Computed values

## Y3BiO7 (yttrium bismuth oxide) (No. 2), (0 0 1) surface, a half-occupied layer of Bi termination above O, from the bulk band edges
hybrid DFT (HSE06) results
electron affinity: 3.3 eV

## BaAg2GeSeS3 (No. 1), (1 -1 1) surface, SeS termination above BaAg2Ge, from the bulk band edges
r2SCAN+rVV10 results
electron affinity: 3.9 eV

## Ba2Ca(HPO4)2(H2PO4)2 (No. 14), (0 1 1) surface, BaHO2 termination above HO, from the bulk band edges
hybrid DFT (HSE06) results
electron affinity: 0.5 eV

## C14H16Ag2F6N6O8S2 (No. 12), (2 0 -1) surface, F termination above C, 2 F, 2 O, S, 2 H, OH, O, H, 2 H, CH2 and 3 C, from the bulk band edges
r2SCAN+rVV10 results
electron affinity: 4.2 eV

## CaLa2PtO6 (P21/c), (010) surface, ending in O over O and La, from the bulk band edges
DFT (r2SCAN) results
electron affinity: 2.3 eV

## orthorhombic perovskite BaTiO3, (1 0 0) surface, TiO2 termination above BaO, from the bulk band edges
hybrid DFT (HSE06) results
electron affinity: 3.6 eV
measured: BaTiO3 (P4mm): electron affinity = 3.82 eV

## MgGeAs2 (I-42d), (101) surface, ending in half a plane of As over Mg, from the bulk band edges
hybrid DFT (HSE06) results
electron affinity: 3.3 eV

## Sr4AlTaO8 (Cmmm), (111) surface, ending in half a plane of O over 2 Sr, from the bulk band edges
hybrid DFT (HSE06) results
electron affinity: -0.1 eV